- ordered In₀.₈Ga₀.₂As (#82): r²SCAN lattice parameter a 9.513 Å, cell length c 6.022 Å, mass density 5.507 g/cc, mean nearest-neighbour (NN) spacing 2.552 Å, minimum nearest-neighbour distance 2.470 Å
- Ga₆Au₆NiCo₂ (#146): PET-OMat-S (machine-learned potential) volume 17 Å³/atom
- ZnSnPBi (#9): PET-MAD-S 1.6 (machine-learned potential) volume 28 Å³/atom
- Sn₂Pd₄ScMg (#166), (11-20) face, 6.8 Å thick: r²SCAN mean nearest-neighbour (NN) spacing 2.723 Å, film thickness (nucleus to nucleus) 4.832 Å, minimum nearest-neighbour distance 2.653 Å
- Sn₆In₅ (#12), (1 1 0) face, 5.4 Å thick: r²SCAN density of states within about 0.2 eV of the Fermi energy 0.390 states/eV per atom
- Ni₂Mn, (001) thin film, approx. thickness: 11 Å, orientation: {100} (parent cubic basis), substitution: Pd for outermost Mn: r²SCAN (remark: doubtful) work function φ 5.0 eV
- Sn2ZnO3 (Pmmn), neutral O vacancy (next to 3 Sn and 1 Zn), 24-atom cell, from the pure elements: r2SCAN+rVV10 formation energy E_f 3.9 eV
- FeNi (#160), Ni-site Pt (site 3 of 4), Pt doping level: 25%: PBEsol+DMFT largest local d moment surviving at long times in the paramagnet 2.291 μB, max. instantaneous d moment 2.623 μB